r2SCAN molecular dynamics predicts that one impact of a neutral 5 eV H atom on free monolayer of h-BN (incident along the normal, on a line that passes 0.71 Å from B at the top and 0.73 Å from N at the top, slab at 0 K, depths below the host's highest atom, negative above it) (remark: one trajectory, not a mean) has a depth z of the projectile 0.3 fs into the simulation of -2.76 Å, a depth z of the projectile 2.3 fs into the simulation of -2.13 Å, a depth z of the projectile 4.4 fs into the simulation of -1.50 Å, a depth z of the projectile 6.7 fs into the simulation of -0.88 Å, a depth z of the projectile 8.5 fs into the simulation of -0.63 Å and a depth z of the projectile 11.5 fs into the simulation of -0.99 Å.